formula  system  theory  result
gaseous ReCl4  name: rhenium tetrachloride  ωB97M-V//ωB97X-D3(BJ)  Re 5d character of the orbital vacated on vertical ionization 58 %; Cl 3p character of the orbital vacated on vertical ionization 38 %; hole-orbital RMS radius (vertical ionisation) 1.8 angstrom
gaseous Re(O)Me  name: methyloxorhenium  ωB97M-V//ωB97X-D3(BJ)  Re 5d character of the orbital vacated on vertical ionization 55 %; Re 6s character of the orbital vacated on vertical ionization 39 %; hole-orbital RMS radius (vertical ionisation) 1.5 angstrom